DFT results

With HSE06 on r2SCAN geometries, we obtain for monoclinic β-Ga2O3 (C2/m) with 8.33% of the Ga atoms replaced by Ta (3.2×10²¹ cm⁻³) (periodic array of neutral dopants, site beside 6 O, at the undoped r2SCAN lattice, site symmetry m, no spin-orbit coupling) (remark: not checked against measurements; unreliable, as the coarse k-mesh may polarize the carriers falsely; dopant states pin the Fermi level, so the carrier count is an estimate) a spin splitting of the valence band edge (minority minus majority) of 0.005 eV and a spin splitting of the conduction band edge (minority minus majority) of -0.110 eV.